[r2SCAN] zinc monoxide (Pm-3n): median optical transition energy E_med = 8.267 eV
[HSE06] Hf3SiC (Cmcm): near-Fermi-level density of states (DOS, window half-width ≈ 0.4 eV) = 0.401 states/eV per atom
[r2SCAN] D022 titanium trialuminide, gold on the titanium site, site fraction 1/9: near-Fermi-level density of states (DOS, window half-width ≈ 0.4 eV) = 0.421 states/eV per atom
[MACE-MPA-0 (machine-learned potential)] Ag3Bi3ZrS8 (R-3m): Hill-averaged shear modulus GH = 12.00 GPa, Young's modulus (Voigt–Reuss–Hill average) = 33.31 GPa, elastic tensor component C11 = 90.66 GPa, elastic tensor component C12 = 41.67 GPa, elastic tensor component C13 = 36.86 GPa, elastic tensor component C33 = 52.63 GPa
[r2SCAN] NaGeBiTe3(11-20) slab (P3m1), 10.8 Å thick film: ionisation energy = 4.84 eV
[HSE06] NbFeB4 (P6/mmm), neutral niobium vacancy defect, 24 atoms/cell: near-Fermi-level density of states (DOS, window half-width ≈ 0.4 eV) = 0.247 states/eV per atom
[PBEsol] RaFAt (P4/nmm): calculated max. energy gap near EF = 3.038 eV, calculated energy separation between the highest filled and lowest empty states = 3.038 eV
[HSE06] Sc2ZrGa2, thin film exposing the (101) face, roughly 12 angstroms thick, using the ordered phase's crystallographic axes, outermost gallium atoms replaced by indium: near-Fermi-level density of states (DOS, window half-width ≈ 0.2 eV) = 0.676 states/eV per atom
[HSE06] CaScBi2 (R-3m): near-Fermi-level density of states (DOS, window half-width ≈ 0.4 eV) = 0.444 states/eV per atom
[r2SCAN] Nb2Pt3(001) slab (Immm), 21.2 Å thick film: work function φ = 5.23 eV
[HSE03] SeS7 (P1) (remark: doubtful: it includes the strain energy of another functional's geometry): mixing enthalpy (reference states: Se and S, both in space group C2221) = 9.322 meV per atom
[r2SCAN] Sr2P(11-20) slab (R-3m), 4.5 Å thick film: mean distance to the closest neighbouring atom = 2.862 Å, height difference between the highest and lowest nuclei in the film = 1.770 Å, shortest interatomic distance d_min = 2.862 Å
[HSE06] Y8SiBi3Te4 (R-3m), neutral tellurium vacancy defect (site 1 of 2), relative to the pure elements, supercell of 32 atoms (remark: doubtful: it includes the strain energy of another functional's geometry): ΔEf = 4.20 eV
[PBEsol] Au8In3 (C2/m), neutral interstitial hydrogen, in the indium-rich limit, using a cell of 33 atoms: ΔEf = 0.76 eV
[PBEsol] Y3RuAu2(110) slab (P4/mmm), 9.8 Å thick film: calculated Eg = 0.00 eV
[PBEsol] LaZr2CrN4 (P21/m), O substituting for N (next to 1 Cr), 1 in 16: substitution energy = -1.82 eV